Simulation summary

a-In–Ga–Zn–O with cation ratio In:Ga:Zn = 1:3:2, O atom (bonded to 2 Ga and 1 Zn at 1.84 to 1.97 Å), defect-free, quenched sample 6
functional: HSE06 on r²SCAN geometries
remark: such values missed their lab check; a learned potential made the glass
¹⁷O QCC (C_Q): 4.97 MHz

amorphous Ga-Zn oxide (Ga:Zn = 1:1), O atom (bonded to 3 Ga; 3.65 Å from the defect) at interstitial H (charge +1; as a hydroxyl; nearest metals Zn at 2.3 Å, Ga at 2.3 Å, Zn at 2.4 Å, Ga at 2.6 Å and Ga at 2.6 Å)
functional: HSE06 on r²SCAN geometries
remark: such values missed their lab check; a learned potential made the glass
¹⁷O QCC (C_Q): 6.28 MHz

amorphous Ga-Zn oxide (Ga:Zn = 1:2), O atom (of a hydroxyl; neighbours Ga at 1.91 Å (which has 4 O), Zn at 1.96 Å (3 O), Zn at 2.18 Å (5 O); H at 1.008 Å; 1.01 Å from the defect) at an O vacancy holding two H (charge +2; as one H on metal and a hydroxyl; the missing O was bonded to 1 Ga and 3 Zn; nearest metals Zn at 1.7 Å, Zn at 2.0 Å, Zn at 2.9 Å, Ga at 3.0 Å and Zn at 3.1 Å)
functional: LAK on r²SCAN geometries
remark: such values missed their lab check; a learned potential made the glass; includes a lasting rearrangement of the glass
¹⁷O QCC (C_Q): 4.45 MHz
EFG tensor asymmetry: 0.79

amorphous Ga-Zn oxide (Ga:Zn = 5:1), O atom (bonded to 3 Ga; 2.77 Å from the defect) at interstitial H (charge -1; as H on metal; nearest metals Ga at 1.6 Å, Ga at 1.7 Å, Ga at 2.8 Å, Ga at 3.0 Å and Ga at 3.1 Å)
functional: HSE06 on r²SCAN geometries
remark: such values missed their lab check; a learned potential made the glass; usually not the lowest form at this charge
¹⁷O QCC (C_Q): 2.60 MHz

amorphous In-Ga-Zn oxide (In:Ga:Zn = 4:1:1), O atom (bonded to 2 In, 1 Ga and 1 Zn; 3.11 Å from the defect) at interstitial H (charge +1; as a hydroxyl; nearest metals Ga at 2.7 Å, Ga at 2.7 Å, In at 2.8 Å, In at 2.8 Å and In at 3.0 Å)
functional: DFT (r2SCAN)
remark: such values missed their lab check; a learned potential made the glass
¹⁷O QCC (C_Q): 2.46 MHz
EFG tensor asymmetry: 0.63

a-In–Ga–Zn–O with cation ratio In:Ga:Zn = 2:1:3, O atom (bonded to 4 Zn at 1.90 to 2.14 Å), defect-free, quenched sample 5
functional: DFT (r2SCAN)
remark: such values missed their lab check; a learned potential made the glass
¹⁷O QCC (C_Q): -2.76 MHz
EFG tensor asymmetry: 0.54

low-density amorphous structure of InGaZnO$_4$ at 5.53 grams per cubic centimetre, O atom (bonded to 1 In, 1 Ga and 1 Zn; 3.34 Å from the defect) at an O vacancy with one H 2.5 Å away (charge -1; as H on metal; the missing O was bonded to 4 In; the metals nearest to the vacant site are In at 1.9 Å, In at 2.0 Å, In at 2.5 Å, In at 2.7 Å and Ga at 3.6 Å)
functional: DFT (r2SCAN)
remark: such values missed their lab check; a learned potential made the glass; metals trap two of the electrons, and in HSE06 such forms are almost never as stable as charge +1; includes a lasting rearrangement of the glass
¹⁷O QCC (C_Q): 5.52 MHz
EFG tensor asymmetry: 0.31

amorphous In-Ga oxide (In:Ga = 2:1), O atom (bonded to 1 In and 2 Ga at 1.85 to 2.11 Å), defect-free, quenched sample 5
functional: HSE06 on r²SCAN geometries
remark: such values missed their lab check; a learned potential made the glass
¹⁷O QCC (C_Q): 5.49 MHz

amorphous In-Ga-Zn oxide (In:Ga:Zn = 1:3:6), O atom (bonded to 1 In, 1 Ga and 1 Zn; 3.54 Å from the defect) at interstitial H (charge +1; as a hydroxyl; nearest metals Zn at 2.3 Å, Zn at 2.4 Å, Zn at 2.8 Å, Zn at 2.9 Å and In at 2.9 Å)
functional: HSE06 on r²SCAN geometries
remark: such values missed their lab check; a learned potential made the glass
¹⁷O QCC (C_Q): 5.62 MHz

a-In–Ga–Zn–O with cation ratio In:Ga:Zn = 10:1:1, O atom (bonded to 4 In; 2.88 Å from the defect) at an O vacancy holding two H (charge +2; as one H on metal and a hydroxyl; the missing O was bonded to 2 In and 1 Ga; nearest metals Ga at 1.8 Å, In at 2.0 Å, In at 2.3 Å, In at 3.2 Å and In at 3.5 Å)
functional: DFT (r2SCAN)
remark: such values missed their lab check; a learned potential made the glass; the sign means little, as η is near 1
¹⁷O QCC (C_Q): 2.26 MHz
EFG tensor asymmetry: 0.90

amorphous Ga-Zn oxide (Ga:Zn = 2:1), O atom (bonded to 2 Ga and 1 Zn; 3.44 Å from the defect) at interstitial H (charge -1; as H on metal; nearest metals Ga at 1.6 Å, Ga at 2.7 Å, Zn at 2.8 Å, Zn at 3.0 Å and Ga at 3.0 Å)
functional: DFT (r2SCAN)
remark: such values missed their lab check; a learned potential made the glass; usually not the lowest form at this charge; includes a lasting rearrangement of the glass
¹⁷O QCC (C_Q): 5.60 MHz
EFG tensor asymmetry: 0.33

amorphous In-Zn mixed oxide with a molar In-to-Zn ratio of 5:1, O atom (bonded to 3 In; 3.78 Å from the defect) at an O vacancy (charge +2; the missing O was bonded to 4 In; nearest metals In at 2.4 Å, In at 2.4 Å, In at 2.5 Å, In at 2.6 Å and Zn at 3.7 Å)
functional: HSE06 on r²SCAN geometries
remark: such values missed their lab check; a learned potential made the glass
¹⁷O QCC (C_Q): 4.82 MHz

amorphous In-Zn mixed oxide with a molar In-to-Zn ratio of 1:3, O atom (bonded to 1 In and 3 Zn; 2.52 Å from the defect) at interstitial H (charge -1; as H on metal; nearest metals Zn at 1.6 Å, Zn at 1.7 Å, In at 3.0 Å, Zn at 3.0 Å and In at 3.1 Å)
functional: DFT (r2SCAN)
remark: such values missed their lab check; a learned potential made the glass; the structure isn't a minimum in HSE06; usually not the lowest form at this charge
¹⁷O QCC (C_Q): -0.40 MHz
EFG tensor asymmetry: 0.89

a-In–Ga–Zn–O with cation ratio In:Ga:Zn = 1:1:2, O atom (bonded to 4 Zn; 3.53 Å from the defect) at an O vacancy (charge 0; the missing O was bonded to 1 In, 1 Ga and 2 Zn; nearest metals Zn at 1.8 Å, In at 1.9 Å, Zn at 1.9 Å, Ga at 2.5 Å and Zn at 3.4 Å)
functional: HSE06 on r²SCAN geometries
remark: such values missed their lab check; a learned potential made the glass; the sign means little, as η is near 1
¹⁷O QCC (C_Q): 0.65 MHz

a-In–Ga–Zn–O with cation ratio In:Ga:Zn = 3:2:1, O atom (bonded to 3 In and 1 Zn; 3.88 Å from the defect) at interstitial H (charge +1; as a hydroxyl; nearest metals Ga at 2.5 Å, In at 2.6 Å, Ga at 2.6 Å, In at 2.7 Å and In at 2.8 Å)
functional: LAK on r²SCAN geometries
remark: such values missed their lab check; a learned potential made the glass
¹⁷O QCC (C_Q): 2.48 MHz

a-In–Ga–Zn–O with cation ratio In:Ga:Zn = 5:1:6, O atom (bonded to 1 In and 3 Zn; to 1 In and 2 Zn without the defect; 2.89 Å from the defect) at an O vacancy (charge +2; the missing O was bonded to 2 In and 2 Zn; nearest metals Zn at 2.1 Å, In at 2.2 Å, In at 2.3 Å, Zn at 2.4 Å and Zn at 3.2 Å)
functional: LAK on r²SCAN geometries
remark: such values missed their lab check; a learned potential made the glass
¹⁷O QCC (C_Q): -2.75 MHz